{"formula": "Si3N4 in non-crystalline form", "case": "reaction Si-N + H2S → Si-SH + H-N of one molecule with one Si-N bond, at one 1.78 Å bond picked for a low transition state, with the attacked Si bonded to 4 N, and the leaving N to 3 Si at angles of 108° and 112° to the bond, before the molecule comes", "xc": "r²SCAN+rVV10", "remark": "a learned potential made the glass", "Bader charge of the attacked Si [e]": 3.08, "Bader charge of the leaving N [e]": -2.28}
{"formula": "yttrium-substituted tetragonal ZrO2 (P42/nmc) with a cation doping level of 6.25%, a compensating vacancy concentration of 1.56% of O sites and sequential dopant filling of adjacent cation layers parallel to (010) of the ferroelectric phase", "case": "stress-free, Zr30Y2O63 cell", "xc": "HSE06 on r²SCAN+rVV10 geometries", "remark": "not checked against measurements", "theoretical band gap (counting any defect levels) [eV]": 5.55}
{"formula": "amorphous InGaZnO4 (cooled at 270 K/ps)", "xc": "r²SCAN", "remark": "a learned potential made the glass; not checked against measurements", "mean electron effective mass [m_e]": 0.241}
{"formula": "α-quartz silicon(IV) oxide", "sg": "No. 154", "case": "Ge on the Si site (GeSi), charge -1, spin 1/2, about C1 symmetry, nucleus: O with 1 Si at 1.58 Å and 1 Ge at 1.81 Å, 1.81 Å from the atom with the most spin", "xc": "r²SCAN on HSE06 geometries", "remark": "a lower, rearranged state exists", "quadrupole coupling eQVzz/h of ¹⁷O [MHz]": -5.85, "net spin on the atom (in its Voronoi cell) [electrons]": 0.024}
{"formula": "gas-phase MoHCl4 fragmenting into MoCl4 and atomic hydrogen", "xc": "PBE0-D3(BJ)//ωB97X-D3(BJ)", "remark": "not checked against measurements", "bond dissociation energy at 0 K [eV]": 1.23}
{"formula": "one K atom on free-standing monolayer h-BN with a divacancy", "xc": "RPBE on r²SCAN+rVV10 geometries", "remark": "not checked against measurements", "barrier to pass through the sheet from where it lands [eV]": 4.78}
{"formula": "freestanding Hf0.5Zr0.5O2 membrane with (010) faces and 6 cation layers, derived from the polar oIII polymorph (Pca2_1)", "case": "polar axis c, Hf and Zr in alternate planes, at +3% biaxial strain, bare", "xc": "r²SCAN+rVV10", "remark": "not checked against measurements", "mean cation Bader charge in cation layer 1 (counted from the surface, mean of both faces) [e]": 2.57, "mean cation Bader charge in cation layer 2 (counted from the surface, mean of both faces) [e]": 2.66, "mean cation Bader charge in cation layer 3 (counted from the surface, mean of both faces) [e]": 2.68}
{"formula": "one F atom replacing one O atom in a-Ga2O3", "case": "at an O site originally bonded to Ga at 1.83 Å, Ga at 1.90 Å, Ga at 1.93 Å, Fermi level at the conduction band minimum, against ½F2 and ½O2", "xc": "HISS", "remark": "a learned potential made the glass; not checked against measurements; one site in one model; includes a lasting rearrangement of the glass", "formation energy (charge -1) [eV]": 0.33}
{"formula": "GaAs (gallium monoarsenide)", "sg": "No. 216", "case": "shear displacement of 1/2[1-10] across the (111) slip plane, in the glide set", "xc": "PBEsol on r²SCAN geometries", "remark": "not checked against measurements", "unstable stacking fault energy (also relaxed sideways) [mJ/m²]": 1297}
{"formula": "cation-codoped polar orthorhombic ZrO2 containing La (6.25% of cation sites) and Nb (6.25% of cation sites)", "case": "stress-free, one quasi-random Zr28La2Nb2O64 cell", "xc": "r²SCAN+rVV10", "density [g/cm³]": 6.078, "effective polar phonon frequency [cm-1]": 288}
{"formula": "Si-N bond-breaking reaction in wet etching of silicon nitride by aqueous HF plus H3O⁺ (cluster model Si(NHSiH3)(NH2)2-NH2)", "case": "3 further explicit waters, etchant at 1 mol/L, its parts already together, an alternative to the lowest path found, associative path", "xc": "r²SCAN-D4/SMD//B3LYP-D4", "remark": "this method missed its lab check; ωB97M-V's Si-N barriers are far below those from measured etch rates", "Gibbs energy barrier at 25 °C (largest rise from the reactants or any minimum reached first) [kJ/mol]": 33.4}
{"formula": "bare Mo(110)", "case": "reaction Mo(CO)6 → Mo(CO)5* + CO* at a full inhibitor layer of butanethiol (bound by BuSH → C4H9S* + ½ H2; 5.9 per nm²), less one molecule per cell,, 1.54 nm² cell", "xc": "optB88-vdW//r²SCAN+rVV10", "remark": "not checked against measurements; the inhibitors move aside, over an unknown barrier", "reaction energy (from the separated reactants to the adsorbed products) [eV]": -1.23}
{"formula": "amorphous InZnO_x (In/Zn = 1/3)", "case": "Zn atom (bonded to 4 O; 3.88 Å from the defect) (the lower in shift of 2 such) at an O vacancy (charge 0; the missing O was bonded to 1 In and 3 Zn; nearest metals Zn at 1.4 Å, Zn at 1.8 Å, In at 2.0 Å, Zn at 2.5 Å and Zn at 3.1 Å)", "xc": "r²SCAN", "remark": "not checked against measurements; a learned potential made the glass; the structure isn't a minimum in HSE06; with the core hole its sign may differ", "initial-state Zn 1s binding-energy shift (relative to its element's mean in the defect-free film) [eV]": -0.16, "initial-state Zn 1s binding-energy shift (relative to the same atom without the defect) [eV]": 0.10}
{"formula": "HNMe2 adsorbed on Ge(100)-(2×1), with one OH and one H on each dimer, and every OH on the same side of the row", "case": "coverage 0.78 per nm², intact", "xc": "RPBE-D3//r²SCAN+rVV10", "remark": "not checked against measurements", "adsorption energy (negative if bound) [eV]": -0.76}
{"formula": "amorphous oxide with a metal composition of In:Ga:Zn = 1:2:1", "case": "O atom (bonded to 2 In and 1 Ga; to 1 In, 1 Ga and 1 Zn without the defect; 2.47 Å from the defect) at interstitial H (charge -1; as a hydroxyl; nearest metals In at 2.6 Å, Ga at 2.6 Å, In at 2.6 Å, Ga at 2.9 Å and Ga at 3.3 Å)", "xc": "HSE06 on r²SCAN geometries", "remark": "such values missed their lab check; a learned potential made the glass; metals trap two of the electrons, and in HSE06 such forms are almost never as stable as charge +1; includes a lasting rearrangement of the glass", "quadrupole coupling C_Q of ¹⁷O [MHz]": -3.60}
{"formula": "Si-N bond-breaking reaction in wet etching of silicon nitride by aqueous HF plus H3O⁺ (cluster model Si(NH2)3-NHSi(NH2)3)", "case": "3 further explicit waters, etchant at 1 mol/L, its parts already together, an alternative to the lowest path found, associative path", "xc": "r²SCAN-D4/SMD//B3LYP-D4", "remark": "this method missed its lab check; ωB97M-V's Si-N barriers are far below those from measured etch rates", "Gibbs energy barrier at 25 °C (largest rise from the reactants or any minimum reached first) [kJ/mol]": 53.8}
{"formula": "gaseous MnMe2", "case": "name: dimethylmanganese", "xc": "ωB97X-D3(BJ)", "Hirshfeld charge on the Mn atom [e]": 0.56, "Hirshfeld charge on each methyl ligand [e]": -0.28, "Hirshfeld spin population on the Mn atom": 4.89, "Hirshfeld spin population on each methyl ligand": 0.06}
{"formula": "gaseous MoCl(NCMe)2", "case": "name: bis(acetonitrile)chloromolybdenum", "xc": "B2GP-PLYP-D3(BJ)//ωB97X-D3(BJ)", "remark": "not checked against measurements", "vertical ionization energy [eV]": 6.14, "adiabatic ionization energy [eV]": 5.02, "adiabatic electron affinity (the anion is rearranged) [eV]": 2.07, "anion vertical detachment energy (the anion is rearranged) [eV]": 2.11}
{"formula": "PH3 on clean GaN(10-10)", "case": "coverage 1.01 per nm², intact", "xc": "HSE06-D3//r²SCAN+rVV10", "remark": "not checked against measurements", "adsorption energy (negative if bound) [eV]": -1.12}
{"formula": "amorphous In-Ga-Zn oxide (In:Ga:Zn = 4:1:1)", "case": "O atom (bonded to 3 In and 1 Ga; 3.37 Å from the defect) at interstitial H (charge -1; as a hydroxyl; nearest metals In at 2.4 Å, Zn at 2.6 Å, In at 2.8 Å, In at 2.8 Å and In at 3.1 Å)", "xc": "HSE06 on r²SCAN geometries", "remark": "such values missed their lab check; a learned potential made the glass; metals trap two of the electrons, and in HSE06 such forms are almost never as stable as charge +1; includes a lasting rearrangement of the glass", "quadrupole coupling C_Q of ¹⁷O [MHz]": 1.83}
{"formula": "otherwise H-covered Si(001)-2×1 with its in-plane lattice constant strained by −3.0%", "case": "reaction Cl* + H* → HCl(g) (recombinative desorption) at neighbouring atoms of two dimers in one row (Si-Cl and Si-H), 2.22 nm² cell", "xc": "HSE06-D3(BJ)//r²SCAN+rVV10 with a CCSD(T) cluster correction", "remark": "not checked against measurements; a state with two lone dangling bonds may have a lower, spin-polarized form", "reaction energy (to the adsorbed products, before desorption) [eV]": 3.13}
{"formula": "baddeleyite (zirconium(IV) oxide)", "case": "B in an interstitial position (B_i)", "xc": "r²SCAN with HSE06 band edges", "remark": "a lower state may be missing; a further charge may be stable", "highest stable charge [e]": 3, "lowest stable charge [e]": -1}
{"formula": "zinc-blende GeSi", "sg": "F-43m", "case": "S on Ge's site, ordered model, charge +1, 1 unpaired electron, no free-carrier scattering", "xc": "r²SCAN + T-matrix and Boltzmann transport", "remark": "this method missed its lab check on dopants that give free carriers; leaves out scattering by the defect's spin or reorientation; rough, as its electronic state depends on the k-points; the real, disordered material conducts heat much less well; its structure depends on the supercell's size", "threshold defect concentration (lowering the lattice thermal conductivity at 300 K by 10%) [cm⁻³]": 3.8e+18, "threshold defect concentration (lowering the lattice thermal conductivity at 300 K by 50%) [cm⁻³]": 5e+19}
{"formula": "MoSi2", "sg": "I4/mmm", "case": "free-standing 0.59 nm thick (101) film, 6 atomic layers, both faces Si-terminated and cut 0.99 Å above the next Mo layer, with 7.4 Cl atoms/nm² adsorbed in an ordered layer on the top face", "xc": "r²SCAN", "density of states at the Fermi level (per atom of the conductor) [states/(eV atom)]": 0.293}